monoclinic ZrO$_{2}$ (No. 14), scandium–chlorine defect pair (Sc$_{Zr}$–Cl$_{O}$), charge -1, spin 1/2, on the O site with 3 Zr at a mean 2.09 Å, about C1 symmetry, nucleus: Zr with 7 O at 2.05 to 2.30 Å, 3.29 Å from the atom with the most spin | HSE (remark: hardly checked against measurements for such a metal; much of the isotropic part may be the PAW potential's error; the isotropic part is numerically unsure by about 3 MHz; the orbital term is left out, and may be large; the isotropic part lacks core polarization) | ⁹¹Zr hyperfine interaction tensor eigenvalue closest to zero: 4.14 MHz | ⁹¹Zr hyperfine interaction tensor eigenvalue of second-largest magnitude: 6.01 MHz | ⁹¹Zr hyperfine interaction tensor eigenvalue of greatest magnitude: 7.21 MHz